Calculated properties

With HSE06, we obtain for AsAuTe (#62) a D(E) averaged from about 0.4 eV below to about 0.4 eV above E_F of 0.220 states/eV per atom.
With HSE06, we obtain for the (100) facet of AsGa2Sb (#31) (10.4 Å film) a calculated band gap E_g of 1.2 eV. When bulk GaAs0.5Sb0.5 (alloy, F-43m) is measured, the band gap is 0.81 eV.
Calculations on Zn2SnO4 (zinc orthostannate) (#65) with HSE06 yield a calculated E_g (direct) of 2.589 eV.
With PBEsol, we obtain for CaClCs2I3 (#71) (remark: doubtful: the cell and its end members may not have kept one structure) an excess enthalpy over a mechanical mixture of I4/mmm Cs2CaI4 and I4/mmm Cs2CaCl4 of -14.74 meV atom⁻¹.
With PBEsol, we obtain for the (10-10) facet of Y-Ni-In-Sn compound Y3NiIn3Sn2 (#189) (13.0 Å film) a γ_surf of 0.9 J/m^2.
Calculations on Mn2TiS4 (manganese titanium sulfide) (#8) with PBEsol yield a v_L (polycrystal) of 6.470 km s⁻¹, a transverse sound velocity v_t of the polycrystalline aggregate of 4.035 km s⁻¹ and an elastic Debye temperature θ_D of 548.4 K.
Calculations on a neutral P interstitial in In3Al5PAs7 (Pm) (32-atom cell, from the pure elements) with SCAN (remark: doubtful: it includes the strain energy of another functional's geometry) yield a defect formation energy of 3.1 eV.
Calculations on neutral V_Te (site 6 of 8) in Be4CdZn3Te8 (beryllium cadmium zinc telluride) (#156) (48-atom cell) with r2SCAN yield an average displacement of first-nearest-neighbor atoms away from the defect site of -0.422 angstrom and a largest displacement of a host atom of 0.700 angstrom.